We ran GLLB-SC on rocksalt magnesium sulfide (biaxially strained by +2% in the (001) plane) and found that its CBM effective mass is 0.40 m_e.